crystal, symmetry, system, theory, result
CuAu-ordered InGaP2, -, -, DFT (r2SCAN), average volume per atom 23.0 Å³/atom
BaHfInSi2, Cmmm, on the lattice of BaHfInGe2, DFT-PBE, average nearest-neighbor distance 2.817 Å; mean first-shell distance ⟨R⟩ for the Si site 2.732 Å
hexagonal rhenium diboride, -, "+2% [1-100] uniaxial strain, lateral dimensions fixed", DFT-PBEsol, average nearest-neighbor distance 1.965 Å; shortest bond length from Re to its first coordination sphere 2.227 Å; longest Re bond length in the first coordination shell 2.268 Å
zinc-blende silicon carbide, -, -, PET-OMat-S (machine-learned potential), energy per atom referenced to the C2 structure -714.1 meV per atom